Computed values

1. CdZnAlIn$_{3}$O$_{8}$ (R3m, #160): optPBE-vdW calculated band gap 0.87 eV
2. HfSe$_{3}$ (P2$_{1}$/m, #11), +1.5% uniaxial strain along [010], other dimensions held: HISS calculated band gap 1.39 eV [lab value: unstrained HfSe3 (ZrSe3 type, P21/m): optical gap = 1.02 eV (diffuse reflectance spectroscopy)]
3. K2TlInCl8 (I-4), at 3 GPa: HSE06 calculated band gap 4.00 eV
4. SnTe$_{2}$ (Pnnm, #58): r2SCAN calculated band gap 0.00 eV